{"formula": "Y2NiGeO6", "sg": "P21/c", "xc": "r2SCAN+U", "calculated smallest direct band-gap energy Eg,dir [eV]": 3.85}
{"formula": "Cs2Pb3Br8", "sg": "C2/m", "xc": "HSE06", "calculated smallest direct band-gap energy Eg,dir [eV]": 3.91, "calculated SOC-corrected band gap [eV]": 3.40, "calculated SOC-corrected minimum direct gap [eV]": 3.40}
{"formula": "RbK2Mg3H9", "sg": "R-3m", "xc": "HSE06", "calculated smallest direct band-gap energy Eg,dir [eV]": 4.50, "calculated SOC-corrected band gap [eV]": 3.88}
{"formula": "stephanite (Ag5SbS4)", "xc": "HSE06", "calculated smallest direct band-gap energy Eg,dir [eV]": 1.56, "calculated SOC-corrected band gap [eV]": 1.53, "calculated SOC-corrected minimum direct gap [eV]": 1.54, "experiment": "band gap = 1.6 eV (stephanite)"}
{"formula": "Ca2YTaO6", "sg": "Pc", "xc": "HSE06", "calculated smallest direct band-gap energy Eg,dir [eV]": 6.20, "calculated SOC-corrected band gap [eV]": 6.08, "calculated SOC-corrected minimum direct gap [eV]": 6.15}
{"formula": "LiMn2(PO4)2·2H2O", "sg": "P1", "xc": "HSE06", "calculated smallest direct band-gap energy Eg,dir [eV]": 2.31}
{"formula": "NaRuCl6", "sg": "R-3m", "xc": "HSE06", "calculated smallest direct band-gap energy Eg,dir [eV]": 1.94}
{"formula": "K2Ni2Mo3O12", "sg": "P21/c", "xc": "r2SCAN+U", "calculated smallest direct band-gap energy Eg,dir [eV]": 3.48}
{"formula": "Sr2BiVO6", "sg": "Cmc21", "xc": "HSE06", "calculated smallest direct band-gap energy Eg,dir [eV]": 4.19, "calculated SOC-corrected band gap [eV]": 3.91, "calculated SOC-corrected minimum direct gap [eV]": 3.91}
{"formula": "Ba2AcSbO6", "sg": "R-3", "xc": "HSE06", "calculated smallest direct band-gap energy Eg,dir [eV]": 5.68, "calculated SOC-corrected band gap [eV]": 5.21, "calculated SOC-corrected minimum direct gap [eV]": 5.68}
{"formula": "NaCuUS3", "sg": "Cmcm", "xc": "HSE06", "calculated smallest direct band-gap energy Eg,dir [eV]": 2.30}
{"formula": "C12H32Br2CoO10", "sg": "P-1", "xc": "HSE06", "calculated smallest direct band-gap energy Eg,dir [eV]": 4.87}